Simulation summary

At the SevenNet-0 (machine-learned potential) level, InHfF$_5$ in Imm2, orthorhombic (remark: doubtful) shows a formation energy of -3.2 eV per atom. According to r²SCAN, Ni$_2$Ge in P6$_3$/mmc, hexagonal (under biaxial strain of +1% in the (0001) plane) has a minimum optical phonon frequency ω$_{min}$ at the Γ point (imaginary modes negative) of 88.91 cm^-1. At the GGA-PBEsol level, TiV$_3$Ru$_4$ in Im$\bar{3}$m, cubic shows a calculated bandgap energy of 0.0 eV. According to r²SCAN+D3(BJ), VZrS$_3$Te in P3m1, trigonal (at the lattice parameters of HfZrS$_3$Te) has a density of states N(E) averaged over approximately E$_F$ ± 0.2 eV of 0.364 states/eV per atom, an electron spin polarization in an energy window around E$_F$ of 79.01 % and a maximum local spin moment of 1.531 Bohr magnetons.